DFT results

We ran DFT (PBE) on the yttrium telluride YTe [P63/mmc, hexagonal] and found that its total magnetic moment per atom is 0.00 μB/atom.

When the strontium zirconium nitride SrZrN2 [P4/mmm, tetragonal] is calculated with DFT (r2SCAN), the formation energy is -0.94 eV atom⁻¹.

We ran DFT (PBEsol) on CsSc3Bi2Te2 [P3m1] and found that its intrinsic resistivity at 300 K is 54.9 μΩ-cm.

When α-cristobalite SiO2 [P41212] is calculated with r2SCAN, of the electrons alone, at long wavelengths, the optical birefringence is 0.006 and the real part of the refractive index is 1.510. When SiO2 (P41212) is measured, the size of the birefringence is 0.003 (α-cristobalite, single crystal, average value for the natural mineral) and the refractive index is 1.487 (low-cristobalite, at 589 nm, 298 K, synthetic, mean index, white light, immersion).

We ran DFT (r2SCAN) on Na2CdSiS4 [I-4] and found that its ε(0) is 7.8.

When the platinum lead germanide Pt5PbGe [P4/mmm, tetragonal] is calculated with PBEsol with the coupling to phonons, the electronic heat capacity coefficient γ_el is 2.22 mJ/(mol K²).

When the rubidium calcium bismuth iodide Rb2CaBiI [P4/nmm, tetragonal] is calculated with rev-vdW-DF2, the density is 3.97 g cm⁻³ and the E_compound − E_competing phases is 29 meV per atom.

When Si3Cl4F4 [P1, triclinic] is calculated with r2SCAN+rVV10 with independent particles and HSE06's gap, where absorption reaches 1 per μm (remark: by direct transitions alone, 0.03 eV above the indirect gap), the photon energy at α = 1 × 10⁴ cm⁻¹ is 2.90 eV.

We ran r2SCAN+rVV10 on the silver gallium chloride AgGaCl5 [I-4, tetragonal] and found that its mean atomic volume is 23.6 Å³/atom.

When Pt2GaAl2 intermetallic [P-3m1, trigonal] is calculated with DFT (PBE), the total magnetic moment per atom is 0.00 μB/atom.

When BiBO3 [R3m, rhombohedral] (wavelength: 1064) is calculated with crystal optics for second-harmonic generation (r2SCAN's bands, shifted to HSE06's gap), the birefringence value (Δn) at λ = 1064 nm is 0.179 and the shortest wavelength generated by phase-matched frequency doubling is 284 nm.

When KGa2AsSe2 [P-4m2, tetragonal] is calculated with r2SCAN+rVV10 with independent particles and HSE06's gap, where absorption reaches 1 per μm, the photon energy at α = 1 × 10⁴ cm⁻¹ is 1.82 eV.

When CdIBr [P63mc, hexagonal] is calculated with DD-r2SCANH with spin-orbit coupling, the calculated band gap E_g is 3.70 eV.

We ran hybrid DFT (HSE06) on KNa5H4F2 [P-3m1] and found that its calculated E_g^dir is 5.36 eV.

We ran DFT (r2SCAN) on LiYCu2Sb2 [P-3m1] and found that its unscreened plasma frequency ω_p from the r²SCAN functional is 2.17 eV, its r2SCAN resistivity of a square wire of width 8 nm at room temperature is 113.3 μΩ-cm, its ρ_ph(77 K) from Ziman's formula with r2SCAN is 8.73 μΩ-cm, its relative temperature coefficient of the electron-phonon resistivity, d(ln ρ)/dT, at room temperature is 0.35 % per K, its r2SCAN Drude scattering time τ at room temperature is 24.1 fs and its maximum-to-minimum directional resistivity ratio from the r²SCAN functional is 1.12.

We ran r2SCAN+U on Bi2NiTiO6 [P21/c] and found that its density is 8.59 g cm⁻³.